r2SCAN meta-GGA run on amorphous phase of In-Ga-Zn-O with 1:4:1 cation stoichiometry, O atom (bonded to 2 Ga and 1 Zn; 3.04 Å from the defect) at an O vacancy (charge 0; the missing O was bonded to 1 In, 2 Ga and 1 Zn; nearest metals Ga at 1.5 Å, Zn at 1.8 Å, In at 2.3 Å, Ga at 2.8 Å and Zn at 3.1 Å) (remark: such values missed their lab check; a learned potential made the glass) finished: quadrupole coupling C_Q of ¹⁷O = 5.42 MHz, field-gradient asymmetry η = 0.46
PBEsol on r²SCAN geometries run on Nb2N (P-31m), vacancy-assisted indium migration, Nb-site substitutional–vacancy pair, vacancy also on the Nb site (remark: the same calculation in r2SCAN missed its lab check) finished: activation energy of diffusion at a fixed vacancy concentration = 3.01 eV
RPBE on rescaled PBEsol geometries run on Pt (Fm-3m), free-standing 1.13 nm thick (111) film, 5 atomic layers, with 7.5 Cl atoms/nm² adsorbed in an ordered layer on the top face finished: density of states at the Fermi level (per atom of the conductor) = 2.40 states/(eV atom)
LAK on r²SCAN geometries run on amorphous phase of In-Ga-Zn-O with 1:1:2 cation stoichiometry, O atom (bonded to 4 Zn; 3.84 Å from the defect) at an O vacancy with one H 2.1 Å away (charge -1; as H on metal; the missing O was bonded to 1 Ga and 3 Zn; the metals nearest to the vacant site are Ga at 1.5 Å, Zn at 1.7 Å, Zn at 1.8 Å, Zn at 2.0 Å and Zn at 3.3 Å) (remark: such values missed their lab check; a learned potential made the glass; it may ionize in a larger cell; metals trap two of the electrons, and in HSE06 such forms are almost never as stable as charge +1) finished: quadrupole coupling C_Q of ¹⁷O = 2.63 MHz
PBE0-D3(BJ)//ωB97X-D3(BJ) run on gas-phase protolysis Co(EtCp)2 + CH3OH → Co(CH3O)(EtCp) + EtCpH, EtCpH: 1-ethylcyclopentadiene (remark: the same calculation in ωB97M-V missed its lab check on transition metals' reaction enthalpies) finished: reaction enthalpy at 298 K = 92.1 kJ/mol
RPBE//rev-vdW-DF2 run on CH3CHOH adsorbed on Ru(0001) precovered with 1.9 chd per nm², 1.59 nm² cell, chd: 1,3-cyclohexadiene (remark: the same calculation in rev-vdW-DF2 missed its lab check on clean surfaces; the clean surface's cell may differ in width) finished: change in adsorption energy from the clean surface (positive if weaker) = 0.34 eV
r²SCAN+rVV10//rev-vdW-DF2 run on Si2Cl6 adsorbed on Si-terminated tetragonal MoSi2(112) precovered with 4.8 Br per nm², 1.24 nm² cell (remark: the same calculation in rev-vdW-DF2 missed its lab check on clean surfaces) finished: adsorption energy (negative if bound) = -0.42 eV, change in adsorption energy from the clean surface (positive if weaker) = 0.17 eV
rev-vdW-DF2//r²SCAN+rVV10 run on sixfold-coordinated site on ScF3(100), ligand transfer F* + SiCl4 → Cl* + SiFCl3, which hands Cl to a top Sc atom (originally bonded to 6 F), 1.62 nm² surface cell (remark: not checked against measurements) finished: adsorption energy before reaction (negative if bound) = -0.51 eV, reaction energy (from the separated reactants to the separated products) = -0.35 eV, reaction energy (from the separated reactants to the adsorbed products, before desorption) = -0.85 eV, desorption energy of the gaseous product = 0.50 eV
HSE06 hybrid DFT run on hexagonal La2O3 (P-3m1), Fe on La's site, charge +1, spin 3, about Cs symmetry, nucleus: O with 1 Fe at 1.92 Å and 3 La at 2.37 Å, 1.92 Å from the atom with the most spin finished: net p spin on the atom (in its PAW sphere) = 0.155 electrons
r²SCAN+rVV10 run on (101)-oriented alpha-cristobalite SiO2 with 4.9 Q3 Si-OH surface sites per nm², loss peak (mostly the O-H stretch of weakly hydrogen-bonded OH bonded to Si) in the infrared difference spectrum (after less before, reacting groups only, field normal to the surface, 20 cm-1 line width) of the step O-SiMe3* + AlMe3 → O-AlMe2* + SiMe4 (earlier: SiMe3(NMe2) binds at O-H and loses NMe2 as HNMe2), cell area 1.6 nm² (remark: not checked against measurements; the product may have lower forms) finished: infrared intensity lost (per cell, as that of one line of the same height) = 15 km/mol
rev-vdW-DF2//r²SCAN+rVV10 run on otherwise Cl-covered Si(001)-2×1, reaction I* + H* → HI(g) (recombinative desorption) at the two atoms of one dimer (Si-I and Si-H), 2.36 nm² cell (remark: not checked against measurements) finished: reaction energy (to the separated products) = 2.88 eV, reaction energy (to the adsorbed products, before desorption) = 2.08 eV, desorption energy of the gaseous product = 0.80 eV
LAK + Landauer transport run on Ru substituted on the Sc site at the Al3Sc (L1₂) Σ3 (112)[1-10] symmetric tilt boundary, segregant areal density 0.61 nm^-2 (remark: the same calculation in r2SCAN missed its lab check on pure metals' clean boundaries; may not be converged) finished: specific resistance added to the clean boundary's = 0.21 fΩ m², specific resistance = 1.99 fΩ m², mean electron reflection probability = 52.7 %, Landauer conductance per area = 0.2653 ×10¹⁵ S/m²
r²SCAN+rVV10 run on SiMe3Cl adsorbed on GaN(0001), with three F for every four top Ga atoms, intact molecule, surface coverage 0.95 nm^-2 (remark: not checked against measurements; the slab has an unscreened polarization field; at best metastable, as a reacted form is lower in r2SCAN+rVV10; a bond of the surface opens) finished: adsorption energy (negative if bound) = -1.39 eV
harmonic transition-state theory on RPBE//rev-vdW-DF2 run on reaction Al(CH3)2Cl* → Al(CH3)2* + Cl* on Al-terminated θ-CuAl2(001) precovered with 3.8 (Cp) per nm², surface cell area 1.83 nm² (remark: the surface itself rearranges; an adsorbed state may be short-lived; the barrier may be far too high, as the path may not begin at the reactant's lowest pose; the layer rearranges into a higher form than its reference, and a lower one may exist; the search may have missed a lower arrangement of the layer; only an estimate, as no saddle converged; may be too fast, as any rise to the separated fragments isn't counted) finished: log10 of the forward rate constant in s⁻¹ (200 °C) = 0.9, log10 of the forward rate constant in s⁻¹ (300 °C) = 2.9, log10 of the forward rate constant in s⁻¹ (400 °C) = 4.3
harmonic transition-state theory on rev-vdW-DF2 run on reaction Rh(hfac)(CO)2* → Rh(hfac)(CO)* + CO* on Rh(211) precovered with 10.1 H per nm², 1.78 nm² cell, hfac: hexafluoroacetylacetonate (remark: this method missed its lab check on clean surfaces' barriers; may be too fast, as any rise to the separated fragments isn't counted) finished: log10 of the forward rate constant in s⁻¹ (200 °C) = 12.3, log10 of the forward rate constant in s⁻¹ (300 °C) = 12.4, log10 of the forward rate constant in s⁻¹ (400 °C) = 12.5, log10 of the reaction probability per collision from the gas (300 °C, if the layer doesn't block it) = 0.0
HSE06 hybrid DFT run on tetragonal PbTiO3 (P4mm), As on O's site, on the 1b site with 1 Ti neighbours at a mean 1.76 Å (remark: a further charge may be stable; not checked against measurements) finished: highest stable charge = 7 e
r²SCAN+rVV10 run on Hf0.25Zr0.75O2 (polar orthorhombic Pca2₁) doped with Ga on 12.5% of the cation sublattice and charge-balanced by vacancies on 3.12% of O sites, zero external stress, random alloy modelled by one Zr21Hf7Ga4O62 SQS (remark: not checked against measurements; the polar phase is strongly distorted) finished: mean optical permittivity = 4.80
optB88-vdW//rev-vdW-DF2 run on H transfer to the surface (SiH3CH3* → SiH2CH3* + H*) on the Si-terminated Mo3Si(110) slab with a preadsorbed C layer of 11.1 atoms nm⁻², surface cell area 1.35 nm² (remark: the same calculation in rev-vdW-DF2 missed its lab check on clean surfaces' barriers; the surface itself rearranges; the layer rearranges into a lower form than its reference; an adsorbed state may be short-lived; it may split as it lands; the layer has a lower arrangement that the search missed; counts from the reactant's rearranged layer; may include a further rebuilding of the surface) finished: activation barrier from the adsorbed reactant = 0.56 eV
PBEsol on r²SCAN geometries run on Ge interstitial in a-InGaZnO4, charge q = +4, average of all cells (remark: not checked against measurements; a learned potential made the glass; a lower path may be missing; charge or spin leaves the guest in some cells) finished: barrier to migrate 10 Å from its lowest site = 3.79 eV
r2SCAN meta-GGA run on amorphous In-Zn-O with In:Zn = 2:1, H atom (of a hydroxyl; nearest O at 0.986 and 1.67 Å; its O has Zn at 1.93 Å (which has 4 O), Zn at 2.19 Å (5 O), In at 2.44 Å (6 O)) at interstitial H (charge -1; as a hydroxyl; nearest metals Zn at 2.5 Å, Zn at 2.6 Å, In at 2.7 Å, In at 2.8 Å and In at 2.9 Å) (remark: such values missed their lab check, which had only other elements; a learned potential made the glass; metals trap two of the electrons, and in HSE06 such forms are almost never as stable as charge +1; includes a lasting rearrangement of the glass) finished: quadrupole coupling C_Q of ²H = 0.222 MHz, field-gradient asymmetry η = 0.04
LAK ΔSCF on r²SCAN geometries run on amorphous In-Zn oxide (In:Zn = 1:5), Zn atom (neighbours O at 1.94, 1.96 and 2.03 Å; H at 1.70 Å; nearest metal Zn at 3.00 Å; 1.7 Å from the defect) at an O vacancy holding one H (charge -1; as H on metal; the missing O was bonded to 2 In and 2 Zn; nearest metals Zn at 1.8 Å, In at 2.3 Å, In at 2.4 Å, Zn at 2.7 Å and Zn at 3.6 Å) (remark: not checked against measurements; a learned potential made the glass; it may ionize in a larger cell; metals trap two of the electrons, and in HSE06 such forms are almost never as stable as charge +1; without the cell's charged background, about 0.2 eV higher per unit of positive charge) finished: core-level Zn 2p binding-energy shift (relative to its element's mean in the defect-free film) = 0.17 eV
RPBE run on diffusion of the pair of substitutional C and a vacancy on Si sites along the (011) twin boundary in C54 TiSi2, with a the shortest axis and c the longest (remark: not checked against measurements) finished: segregation energy from the same defect in bulk TiSi2 (negative if bound) = -0.10 eV
TASK run on N_O defect near the interface between amorphous Al2O3 and the amorphous InGaZnO4 beneath it, d = 6.6 Å from interface 2 into a-InGaZnO4, first shell 2 Ga / 1 In / 1 Zn (remark: one site in one model; a metastable level in HSE06; includes a wider rearrangement of the stack; not converged with the cell's size; an unsure charge correction; its depth differs with its charge; the same calculation in HSE06 missed its lab check) finished: transition level above valence band of amorphous InGaZnO4 (+3/+2) = 1.42 eV, transition level above valence band of amorphous InGaZnO4 (+2/+1) = 1.38 eV
r²SCAN+rVV10 run on polar orthorhombic Hf0.5Zr0.5O2(111) thin film (space group Pca2_1) with rhodium (111) top and bottom electrodes shorted together, 6 cation planes thick, ordered alloy, fcc Rh strained to fit the film, abrupt single-domain model, polarization counted from cubic fluorite, with 1/2 O added and 1/2 H added for each outermost cation at its top interface, polarized toward the top interface, at the interface that the polarization points toward (remark: not checked against measurements) finished: distance from the film's outermost cations to the electrode's first plane = 3.16 Å, buckling of the electrode's first plane = 0.20 Å, Bader charge of the nearer half of the electrode = 2.10 e/nm², mean Bader charge of the film's outermost H = 0.19 e, mean Bader charge of the film's outermost O = -1.22 e, greatest height of the film's H beyond its outermost cations = 2.34 Å